{"compound": "hcp Zn", "space_group": "P63/mmc", "method": "HSEsol", "remark": "the same as without the splitting, since it has no polar mode", "highest Γ-point phonon frequency including LO-TO splitting [cm^-1]": 138}
{"compound": "Li2ZrF6", "space_group": "P-31m", "method": "RPBE", "highest Γ-point phonon frequency including LO-TO splitting [cm^-1]": 576}
{"compound": "spinel zinc cobaltite", "method": "r2SCAN+U", "highest Γ-point phonon frequency including LO-TO splitting [cm^-1]": 736}
{"compound": "Ti2AlC MAX phase", "method": "HSE06+D3", "remark": "the same as without the splitting, since it is a metal in HSE06+D3", "highest Γ-point phonon frequency including LO-TO splitting [cm^-1]": 698}
{"compound": "tetragonal sodium thioantimonate", "method": "RPBE", "highest Γ-point phonon frequency including LO-TO splitting [cm^-1]": 377}
{"compound": "TbPO4", "space_group": "I41/amd", "method": "r2SCAN, harmonic", "highest Γ-point phonon frequency including LO-TO splitting [cm^-1]": 1183}
{"compound": "ferroelectric sodium nitrite", "method": "revPBE", "highest Γ-point phonon frequency including LO-TO splitting [cm^-1]": 1302}
{"compound": "zinc-blende ZnSe", "method": "revPBE", "highest Γ-point phonon frequency including LO-TO splitting [cm^-1]": 230, "ωLO(Γ) [cm^-1]": 230, "lab value": "zone-centre LO phonon = 31.7 meV"}
{"compound": "2H-tin disulfide", "method": "HSE06+D3", "highest Γ-point phonon frequency including LO-TO splitting [cm^-1]": 373}
{"compound": "magnetite (Fe3O4)", "space_group": "Fd-3m", "method": "r2SCAN+U, harmonic", "remark": "with Born charges and ε∞ in PBEsol+U", "highest Γ-point phonon frequency including LO-TO splitting [cm^-1]": 681}
{"compound": "Ba2 Cu1 O6 Te1", "space_group": "C2/m", "method": "revPBE+D3", "highest Γ-point phonon frequency including LO-TO splitting [cm^-1]": 647}
{"compound": "zinc-blende copper(I) chloride", "space_group": "F-43m", "method": "PBEsol", "highest Γ-point phonon frequency including LO-TO splitting [cm^-1]": 200, "ωLO(Γ) [cm^-1]": 200, "lab value": "zone-centre LO phonon = 217 cm⁻¹ (single crystal)"}